Computed values

compound, system, functional, remark, result
additional iridium atom in the amorphous TiSi2O6 matrix, "charge state +3, EF at midgap, averaged over the lowest-energy site of each cell", PBEsol on r²SCAN geometries, not checked against measurements; a learned potential made the glass; the glass settled further in some cells, solution energy relative to bulk Ir 4.87 eV; solution energy referenced to the isolated Ir atom -3.50 eV
transition state of the gas-phase abstraction Sc(Me-amd)Cp2 + H → Sc(CH3NC(CH2)NCH3)Cp2 + H2, "doublet path; Me-amd: N,N'-dimethylacetamidinate", ωB97X-D3(BJ), -, breaking C–H bond length 1.34 Å; order of the breaking carbon-hydrogen bond from Mayer analysis 0.49; forming H–H bond length 0.95 Å; forming H···H Mayer bond order 0.50
"SiH3Cl* → SiH3* + Cl* on tetragonal MoSi2(112), Si-terminated, 9.7 CO nm⁻² precoverage", lateral cell area: 1.24 nm², RPBE//rev-vdW-DF2, "the surface itself rearranges; the layer rearranges into a lower form than its reference; an adsorbed state may be short-lived; the layer has a lower arrangement that the search missed; counts from the reactant's rearranged layer; the top may be too high, as its layer is in a higher form than the reactant's; may include a further rebuilding of the surface; only an estimate, as no saddle converged; the reactant is unbound in this method, so this means little", transition-state energy relative to the adsorbed reactant 2.68 eV
C at the coincidence interface of Cu(111) with two sheets of 2H-MoS2, "one impurity atom per 1.04 nm², near-coincidence match of 19:12 surface cells, in-plane rotation 6.6°, misfit accommodated by straining MoS2 -0.2% and -0.2%", r²SCAN+rVV10, "not checked against measurements; an idealized interface, with no sites tried inside the MoS2", min E_seg vs. interstitial solute in bulk Cu (E_seg < 0: segregation favored) -0.23 eV
individual S atom on the (10-10) surface of Ru, -, PBEsol, not checked against measurements, adatom binding energy relative to the free atom (negative = bound) -6.507 eV
α-alumina, "Al self-interstitial, net spin moment: 1 μB for charge 0, 0 μB for charge -1, metastable defect configuration for charge -1", DD-r²SCAN, -, transition level ε(0/−) measured from the VBM 8.74 eV; transition level ε(0/−) measured down from the CBM 1.41 eV
the reaction Al(CH3)2Cl* → Al(CH3)Cl* + CH3* on Al/Ni-terminated NiAl(110) precovered with 3.2 PF3 per nm², 0.94 nm² cell, harmonic transition-state theory on rev-vdW-DF2, "this method missed its lab check on clean surfaces' barriers; it may split as it lands; may be too fast, as any rise to the separated fragments isn't counted", log10 of the forward rate coefficient in s⁻¹ at 200 °C 9.3; log10 of the forward rate coefficient in s⁻¹ at 300 °C 9.8; log10 of the forward rate coefficient in s⁻¹ at 400 °C 10.2
β-Si3N4(0001) surface terminated with 6.0 NH2 and 6.0 NH per nm², "band of the antisymmetric Si-N stretch of NH2 bonded to two Si (one mode per cell) at the reacting site after the step N-H* + MoF6 → N-MoF5* + HF, A_cell = 1.5 nm²", r²SCAN+rVV10, "such values missed their lab check in r2SCAN+rVV10; other bonds also changed, which the equation doesn't show; the product may have lower forms; less sure, as it couples to atoms that were held", wave number (harmonic) 731 cm^-1; harmonic vibrational frequency upon H-to-D isotopic substitution 676 cm^-1